- LiAgPb2Cl6 (R3), Br substituting for Cl (site 2 of 2), 1 in 18: DFT-HSE06 theoretical widest gap near the Fermi level 4.530 eV, theoretical gap between filled and empty levels 4.530 eV
- Hg2Zn4S3Se3 (P1): DFT-HSE06 theoretical widest gap near the Fermi level 1.419 eV, theoretical gap between filled and empty levels 1.419 eV
- Mg3Zn3S4Se2 (Cm), neutral Mg-on-Se antisite (next to 1 Mg and 3 Zn), 36-atom cell: DFT-HSE06 theoretical widest gap near the Fermi level 1.704 eV, theoretical gap between filled and empty levels 1.704 eV
- AgCu2PS4 (Pmn21, #31), C replacing P, 25% C: DFT-HSE06 (remark: doubtful: differences from other cells or methods may come from unequal k-meshes, smearings or other settings) theoretical widest gap near the Fermi level 2.484 eV
- cinnabar CdTe, Se replacing Te, 1 in 12: DFT-HSE06 theoretical widest gap near the Fermi level 0.948 eV, theoretical gap between filled and empty levels 0.948 eV; vs experiment: undoped CdTe (F-43m): band gap = 1.45 eV (298 K)
- scheelite-type BaMoO4: PBE0 theoretical widest gap near the Fermi level 6.346 eV, theoretical gap between filled and empty levels 6.346 eV; vs experiment: optical gap = 4.5 eV (scheelite, powder, ball-milled 5 h at 500 rpm, crystallite size 24 nm, UV-Vis absorption)
- KMg2Cd2As3 (R-3m, #166), neutral interstitial Ar atom, 32-atom cell: r²SCAN+D3(BJ)-ATM theoretical widest gap near the Fermi level 0.677 eV, theoretical gap between filled and empty levels 0.677 eV
- MgC2 (P42/mnm, #136): GW (G₀W₀@r²SCAN) theoretical widest gap near the Fermi level 4.475 eV, theoretical gap between filled and empty levels 4.475 eV
- BeAg2SiSe4 (I-4, #82), Br replacing Se, 1 in 16: DFT-PBEsol (remark: doubtful) theoretical widest gap near the Fermi level 0.628 eV
- InGa2P2Sb (Cm, #8): TM theoretical widest gap near the Fermi level 0.626 eV, theoretical gap between filled and empty levels 0.626 eV
- ScGa2AlN4 (Cmmm, #65), Fe replacing Ga, 1 in 8: DFT-HSE06 theoretical widest gap near the Fermi level 1.854 eV, theoretical gap between filled and empty levels 1.854 eV, net spin moment of the cell 5 μB, largest spin moment on one atom 4.020 μB
- Cs2MgFeC6N6 (Fm-3m, #225), neutral vacant N site, 32-atom cell: DFT-HSE06 (remark: doubtful) theoretical widest gap near the Fermi level 1.956 eV